Calculated properties

Task: estimate the PW91 result for an intermetallic VPtNi(010) slab [Imm2] (7.3 Å film) (remark: doubtful: it includes the strain energy of another functional's geometry).
Answer: specific surface energy 2.88 J m⁻²

Task: estimate the SCAN result for the (111) surface of Cs2ZrI6 [Fm-3m] (20.0 Å film) (remark: doubtful: it includes the strain energy of another functional's geometry).
Answer: specific surface energy 0.07 J m⁻²

Task: estimate the DFT-r2SCAN result for the (001) surface plane of vaesite (nickel disulfide) (5.5 Å film) (remark: doubtful: it includes the strain energy of another functional's geometry).
Answer: specific surface energy 0.18 J m⁻²

Task: estimate the DFT-PBE result for the (001) surface plane of CePtSi2 (cerium platinum silicide) [Cmcm] (8.5 Å film).
Answer: specific surface energy 1.21 J m⁻²

Task: estimate the PET-OMat-S (machine-learned potential) result for a bcc iron(001) slab (4.2 Å film).
Answer: specific surface energy 2.62 J m⁻²
When Fe (δ, Im-3m) is measured, the mean surface energy is 1.91 J/m² (at melting point, in argon, zero creep).

Task: estimate the PET-OMat-S (machine-learned potential) result for a C49 hafnium disilicide(001) slab (9.1 Å film).
Answer: specific surface energy 1.52 J m⁻²

Q: What does optB88-vdW give for a Ge2N4Si(010) slab [P2_1/m] (4.5 Å film) (remark: doubtful: it includes the strain energy of another functional's geometry)?
A: The specific surface energy is 2.50 J m⁻².

Q: What does PET-MAD-S 1.6 (machine-learned potential) give for the (11-20) surface plane of HfTiH4 (hafnium titanium hydride) [R-3m] (6.6 Å film)?
A: The specific surface energy is 1.73 J m⁻².

Task: estimate the PET-OMat-S (machine-learned potential) result for an α-lithium nitride(10-10) slab (9.4 Å film).
Answer: specific surface energy 0.50 J m⁻²

Task: estimate the DFT-PBEsol result for an AsGa3Sb2(11-20) slab [P3m1] (8.6 Å film) (remark: doubtful: it includes the strain energy of another functional's geometry).
Answer: specific surface energy 0.57 J m⁻²

Q: What does revPBE give for the (110) surface of TiPdSi2 [Pmc21] (8.8 Å film) (remark: doubtful: it includes the strain energy of another functional's geometry)?
A: The specific surface energy is 0.93 J m⁻².

Q: What does PW91 give for a SSn2Te(11-20) slab [R-3m] (4.3 Å film) (remark: doubtful: it includes the strain energy of another functional's geometry)?
A: The specific surface energy is 0.10 J m⁻².

Q: What does DFT-PBE give for the (010) surface of HfTa2NbO8 [Imm2] (7.0 Å film)?
A: The specific surface energy is 0.71 J m⁻².

Task: estimate the DFT-PBE result for the (010) surface plane of HfTiO4 (hafnium titanate) [P2_12_12] (10.2 Å film) (remark: doubtful: it includes the strain energy of another functional's geometry).
Answer: specific surface energy 1.09 J m⁻²

Q: What does DFT-PBE give for an Al5AsP4(11-20) slab [R3m] (5.9 Å film)?
A: The specific surface energy is 0.90 J m⁻².

Task: estimate the DFT-PBE result for the (101) surface of LaMn2Si2 [I4/mmm] (7.4 Å film) (remark: doubtful: it includes the strain energy of another functional's geometry).
Answer: specific surface energy 1.76 J m⁻²

Task: estimate the DFT-r2SCAN result for a wolframite indium tantalate(010) slab (5.8 Å film) (remark: doubtful: it includes the strain energy of another functional's geometry).
Answer: specific surface energy 0.96 J m⁻²

Task: estimate the DFT-r2SCAN result for the (001) surface plane of InNbO4 (indium niobate) [P2/c] (7.7 Å film).
Answer: specific surface energy 1.43 J m⁻²

Q: What does DFT-PBE give for the (10-10) surface plane of WN (tungsten mononitride) [P6_3/mmc] (4.9 Å film)?
A: The specific surface energy is 1.07 J m⁻².

Task: estimate the PET-OMat-S (machine-learned potential) result for the (100) surface of B11 TiAg [P4/nmm] (8.6 Å film).
Answer: specific surface energy 1.53 J m⁻²

Task: estimate the DFT-PBEsol result for a 2H-LiNbS2(11-20) slab (8.3 Å film).
Answer: specific surface energy 1.74 J m⁻²

Task: estimate the WC result for the (100) surface plane of GaAl2P3 (gallium aluminum phosphide) [Imm2] (5.8 Å film) (remark: doubtful: it includes the strain energy of another functional's geometry).
Answer: specific surface energy 1.01 J m⁻²

Q: What does PET-OMat-S (machine-learned potential) give for the (001) surface plane of Ta (tantalum metal) [Im-3m] (10.0 Å film)?
A: The specific surface energy is 2.50 J m⁻².
When Ta (Im-3m) is measured, the mean surface energy is 2.5 J/m² (solid at melting point).

Task: estimate the optB88-vdW result for a Heusler AlRu2Ti(110) slab [Fm-3m] (6.4 Å film) (remark: doubtful: it includes the strain energy of another functional's geometry).
Answer: specific surface energy 2.53 J m⁻²